Simulation summary

[GGA-PBEsol] 3-atom Fe cluster on the bare, p(2×2)-reconstructed Si(100) surface with buckled dimers, putative global minimum, unreacted with the surface (remark: the same calculation in r2SCAN+rVV10 missed its lab check; an atom lies within the surface; may include a change of the surface itself; includes the cost of raising sunken adatoms to the surface; the intact adatom is only metastable; rests on an intact structure that is metastable against reacting with the surface; the flat form isn't level): energy gain per atom on clustering of isolated adatoms (positive if clustering is favourable) = 0.11 eV
[transition-state theory on RPBE//r2SCAN+rVV10] α-cristobalite SiO2(101) with 4.9 NH2 per nm², etch step (*O)3SiF + H2O(g) → (*O)2SiF(OH) + *OH (H2O breaking the Si-O back bond), 1.63 nm² cell (remark: r2SCAN+rVV10 missed its lab check on barriers; the surface is metastable, as it has a lower form): log₁₀[r(1 Torr, 25 °C)/s⁻¹] for reaction from the gas phase (r per free site) = -21.2, log₁₀[r(1 Torr, 250 °C)/s⁻¹] for reaction from the gas phase (r per free site) = -11.5, log₁₀[r(1 Torr, 600 °C)/s⁻¹] for reaction from the gas phase (r per free site) = -6.2, base-10 logarithm of the first-order rate constant in s⁻¹ for reaction of the adsorbed reactant at 25 °C = -13.4
[DD-RSH-CAM] ordered Mg0.125Zn0.875Se (F-43m, #216), Zn-site Pb, chemically ordered alloy, 4b site, 4 Se neighbors, mean bond length 2.47 Å (remark: spin-orbit coupling matters here, and is left out): double donor level (2+/1+) above E_v = 0.82 eV, double donor level (2+/1+) below E_c = 2.38 eV, donor level (1+/0) above E_v = 1.40 eV, donor level (1+/0) below E_c = 1.80 eV
[optB86b-vdW] bilayer of MoSiGeN4 (N-Ge-N-Mo-N-Si-N from the bottom) on MoSiGeN4 (N-Si-N-Mo-N-Ge-N from the bottom) in AbBcBbA AcCbCcA stacking, stacking written from the bottom layer up, anion sites capitalized (remark: not checked against measurements): energy above the AbBcBbA BaAcAaB stacking = 74.10 meV per unit cell, vertical distance between the nearest atomic planes of adjacent layers = 3.372 Å
[DD-PBE0 on HSE06 geometries] rutile tin dioxide, F–Zn complex (F_O–Zn_Sn), charge 0, spin 1/2, about Cs symmetry, nucleus: Sn with 6 O at 2.03 to 2.09 Å, 4.8 Å from the atom with the most spin, mean of 2 alike (remark: the isotropic part lacks core polarization): isotropic ¹¹⁹Sn hyperfine coupling constant A_iso = 13.0 MHz, anisotropic part (A∥ − a)/2 of the ¹¹⁹Sn hyperfine interaction = -1.02 MHz
[rev-vdW-DF2] the reaction SiCl2F* → SiClF* + Cl* on Co/Si-terminated CoSi2(110) (remark: this method missed its lab check): activation energy (E_a) relative to the adsorbed reactant state = 0.15 eV
[PBE0-D3(BJ)//ωB97X-D3(BJ)] gas-phase dissociative electron attachment e⁻ + VCp(OH) → V(OH)⁻ + Cp (remark: not checked against measurements): reaction threshold energy from thermochemistry at 0 K = 3.91 eV
[HSE06 on r2SCAN geometries] amorphous In-Ga-Zn oxide (In:Ga:Zn = 1:4:1), Ga atom (bonded to 4 O; 3.92 Å from the defect) at an O vacancy holding one H (charge +1; as H on metal; the missing O was bonded to 3 Ga; nearest metals Ga at 1.8 Å, Ga at 2.0 Å, Ga at 2.5 Å, Ga at 3.4 Å and In at 3.6 Å) (remark: such values missed their lab check; a learned potential made the glass): gallium-71 quadrupolar coupling C_Q = -18.5 MHz